Al(N(CH3)2) adsorbed on Al-terminated Al3Ti(110) / optB88-vdW//rev-vdW-DF2 (remark: the same calculation in rev-vdW-DF2 missed its lab check) / formation energy w.r.t. Al(s) + CH4(g) + NH3(g) + H2(g) 0.85 eV
the gas-phase reaction Sc(NiPr2)3 → Sc(NHiPr)(NiPr2)2 + propene / ωB97M(2)//PBE0-D3(BJ) (remark: not checked against measurements) / reaction enthalpy change, ΔH_rxn (298 K) 68.5 kJ/mol
the gas-phase reaction BiH2(hmds) → BiH + SiMe3(NHSiMe3), hmds: bis(trimethylsilyl)amido / r2SCAN-D4//PBE0-D3(BJ) (remark: not checked against measurements; the products need a change of spin) / enthalpy of activation at 298 K (one step) 128.9 kJ/mol
cyclo[CCCHCHCHCH]* + * → cyclo[CCCCHCHCH]* + H* over Ir(111) / r2SCAN+rVV10//rev-vdW-DF2 (remark: not checked against measurements) / reaction energy E_rxn, non-interacting separate adsorbates 0.60 eV
reaction Al(CH3)3(g) + 1/2 [NiCl2]2(g) → Ni(s) + Al(CH3)Cl2(g) + 2 CH3(g) / RPBE//rev-vdW-DF2 (remark: this method missed its lab check, putting depositions too far uphill) / ΔE_elec of reaction 0.59 eV / ΔG at 200 °C with each gas at 1 bar -0.40 eV / ΔG at 300 °C with each gas at 1 bar -0.57 eV / ΔG at 400 °C with each gas at 1 bar -0.74 eV
rhombohedral AlLaO3 in R-3c, substitutional H impurity at the O site (HO), best-case growth conditions for incorporation, μ_H = -0.71 eV and μ_O = -5.6 eV with the elemental standard states as zero / r2SCAN with HSE06 band edges (remark: not checked against measurements) / E_form at the VBM (q = +1) -3.58 eV / E_form at the VBM (q = -1) 7.74 eV / E_form (E_F at midgap) -0.92 eV
HCl adsorbed on the chlorine-terminated Si0.5Ge0.5(100) surface with a (2×1) dimer reconstruction and a single Cl on each dimer atom, undissociated, 0.82 molecules/nm² / r2SCAN+rVV10 (remark: one random arrangement of the alloy) / Q_Bader(adsorbate), net -0.01 e / adsorbate-induced shift of the vacuum level 0.27 eV
polar orthorhombic (Pca21) Hf0.5Zr0.5O2 with La on 6.25% of the cation sites and compensating vacancies on 1.56% of the O sites, (001) film at +3% biaxial strain, one quasi-random Hf15Zr15La2O63 cell / r2SCAN+rVV10 (remark: not checked against measurements) / cell parameter a 5.440 angstrom / b-axis length 5.218 angstrom / cell parameter c 5.028 angstrom
amorphous In-Ga-Zn oxide (In:Ga:Zn = 1:1:4), O atom (bonded to 2 In and 1 Zn at 1.89 to 2.05 Å), defect-free, quenched sample 1 / r2SCAN with semicore states (remark: such values missed their lab check; a learned potential made the glass) / NQCC C_Q for ¹⁷O 4.79 MHz
amorphous InGaZnO_x (In/Ga/Zn molar ratio 1/1/2), O atom (bonded to 2 Ga and 1 Zn; 3.46 Å from the defect) at an O vacancy (charge +2; the missing O was bonded to 2 Ga and 1 Zn; nearest metals Zn at 1.9 Å, Ga at 2.2 Å, Zn at 2.5 Å, Zn at 2.6 Å and Ga at 2.9 Å) / r²SCAN (remark: such values missed their lab check; a learned potential made the glass; includes a lasting rearrangement of the glass) / NQCC C_Q for ¹⁷O 5.47 MHz / η_Q 0.78
N2 adsorbed on Mo(110)-(2×1)-O with 0.5 ML O in threefold hollows, undissociated, 0.89 molecules/nm² / r2SCAN+rVV10 (remark: not checked against measurements) / E_ad (negative values indicate attraction to the surface) -0.36 eV
the gas-phase dissociative electron attachment e⁻ + H2SO4 → SO2(OH)⁻ + OH, parent molecule: sulfuric acid / r2SCAN-D4//ωB97X-D3(BJ) (remark: not checked against measurements) / thermodynamic threshold (T = 0 K) 0.64 eV
InGaZnO4 in a low-density amorphous state at 5.53 g/cm³, O atom (bonded to 2 Ga and 2 Zn at 1.88 to 2.26 Å), melt-quench model no. 8, without defects / HSE06 on r2SCAN geometries (remark: such values missed their lab check; a learned potential made the glass; the sign means little, as η is near 1) / NQCC C_Q for ¹⁷O -2.73 MHz
monolayer GaSe-type AlTe on a polar monolayer of α-In2Se3, 1×1 on 1×1 cells, the polar layer strained to fit, the polar layer's dipole away from GaSe-type AlTe, which lies on its sixfold side / rev-vdW-DF2 (remark: not checked against measurements) / VBM relative to the vacuum level above -5.390 eV / CB edge position vs. top vacuum level -5.176 eV
monoclinic (P21/c) Hf0.5Zr0.5O2 with Al on 3.12% and Sc on 3.12% of cation sites and compensating vacancies on 1.56% of O sites, stress-free, Hf15Zr15AlScO63 SQS supercell, one configuration / r2SCAN+rVV10 (remark: not checked against measurements) / minimum pseudocubic lattice parameter 5.113 angstrom / middle pseudocubic lattice parameter 5.188 angstrom / long-axis lattice parameter of the pseudocubic cell 5.262 angstrom
bare tungsten(110), (cyclopentadienyl)tris(dimethylamido)hafnium adsorbed on a full inhibitor layer of hexanethiol (bound by HexSH → C6H13S* + ½ H2; 6.1 per nm²), less one molecule per cell,, 1.48 nm² periodic slab model / transition-state theory on r2SCAN+rVV10 (remark: not checked against measurements; the reference layer relaxed to a lower form; with estimated vibrations) / Arrhenius activation energy of molecular desorption at 250 °C 0.66 eV / log10 of the pre-exponential factor for molecular desorption in s⁻¹ at 250 °C 19.1 / lg(k_des/s⁻¹), molecular desorption, T = 150 °C 11.2 / lg(k_des/s⁻¹), molecular desorption, T = 250 °C 12.7
rhombohedral-stacked WS2 bilayer in the AbA BcB configuration, at 8 GPa vertical pressure, sites listed from the bottom up, capitals for anions / rev-vdW-DF2 with spin-orbit coupling (remark: not checked against measurements) / VBM at Γ relative to the vacuum level above -5.194 eV / wavefunction weight on layer 1 from the bottom at the valence band edge E_v 45 % / wavefunction weight on layer 2 from the bottom at the valence band edge E_v 55 % / K-point conduction-band minimum (CBM) measured from the upper-surface vacuum level -4.348 eV / fraction of the CBM state localized on layer 1 from the bottom 100 % / fraction of the CBM state localized on layer 2 from the bottom 0.00 %
clean (001) surface of monoclinic WO3, ordered monolayer of the carboxylic acid C5H10O2 (R-COOH → RCOO* + H*, R = butyl, H* on a surface anion) / r2SCAN+rVV10 on rev-vdW-DF2 geometries (remark: this kind of calculation missed its lab check; at one density or more, protons moved, so the layer isn't quite the equation's product) / optimal packing density in terms of energy per molecule, comparing 1.84 and 3.69 1.84 molecules/nm²
gas-phase dissociation InF3(NCMe)⁺ → InF2(NCMe) + F⁺, NCMe: acetonitrile / ωB97M-V//ωB97X-D3(BJ) (remark: not checked against measurements) / energy change on dissociation at 0 K 10.90 eV
rock-salt TiN(001) / C11b MoSi2(110) junction, sequence from the lowest layer up, 12:6 near-coincidence of surface cells, strains within 2%, 3° rotation between one crystal's close-packed rows and the next's / r2SCAN + Landauer transport (remark: this method missed its lab check on sharp joins of pure metals; an idealized interface; sensitive to the cell, as the crystal has few channels) / specific resistance 8.19 fΩ m² / mean electron reflection coefficient for incidence from the bottom TiN layer 93.3 % / average electron reflection probability on incidence from the upper MoSi2 30.9 % / Landauer G/A 0.07585 ×10¹⁵ S/m²
a free-standing (-111) film of 6 cation layers cut from monoclinic (P21/c) ZrO2, bare, doped with 2 Y for Zr and 1 O vacancy per 44 Å² cell, dopants in the middle layers / one-shot HSE06 on r2SCAN+rVV10 orbitals and geometries (remark: not checked against measurements) / dopant formation energy with bixbyite Y2O3 as source and monoclinic ZrO2 as sink 0.687 eV per Y
intermetallic Li2IrIn in F-43m / r2SCAN with spin–orbit coupling (remark: not checked against measurements) / product of bulk resistivity and electron mean free path, ρ₀λ, for constant mean free path 11.8 ×10⁻¹⁶ Ω m²
surface Si vacancy on Si-terminated ZrSi2(130) (C49 structure), unreconstructed surface, lowest-energy termination / GGA-PBEsol (remark: the same calculation in r2SCAN missed its lab check on pure metals' adatoms; a lower path may exist; this ideal face wouldn't be stable in equilibrium) / migration barrier across [001] 2.07 eV
non-crystalline RuO2 skin on Ru(0001) carrying 3.8 OH groups per nm² (native oxide of ruthenium, modelled), reaction O-H* + SiMe2(NMe2)2 → O-SiMe2(NMe2)* + HNMe2 (SiMe2(NMe2)2 = bis(dimethylamino)dimethylsilane), surface cell area 1.57 nm², p = 10 Pa / transition-state theory on optB88-vdW//r2SCAN+rVV10 (remark: r2SCAN+rVV10 missed its lab check on sticking probabilities; a higher saddle may lie on the way; includes a change of the surface's moments; includes a rearrangement of the surface; its electronic state is in doubt; one patch of a glass that a learned potential made; with estimated vibrations) / log10 of net reaction events per site per second at 150 °C, disregarding competing reactions 4.3 / log10 of net reaction events per site per second at 250 °C, disregarding competing reactions 4.3 / log10 of net reaction events per site per second at 350 °C, disregarding competing reactions 4.2 / log10 of net reaction events per site per second at 450 °C, disregarding competing reactions 4.0